DFT results

Task: estimate the ωB97M-V/SMD//B3LYP-D4 with no outer waters result for aqueous [SrCl(OH)(H2O)5] (distorted pentagonal bipyramidal, singlet).
Answer: highest occupied molecular orbital (HOMO) energy -9.637 eV, LUMO energy (may be a diffuse state) 0.382 eV, solvation free energy (continuum model) -203.8 kJ/mol and molecular dipole moment 18.30 D

Task: estimate the transition-state theory on r2SCAN+rVV10 result for the reaction C4H7O* → C3H7* + CO* at a full inhibitor layer of butanoic acid (bound by nPrCOOH → C4H7O* + O* + ½ H2; 4.0 per nm²) on bare tungsten(110) (in-plane cell area 1.48 nm²) (remark: this method missed its lab check on layers' densities and losses; the products may lie far above their lowest places).
Answer: decadic logarithm of the reverse reaction rate constant, k in s⁻¹, at 250 °C 12.3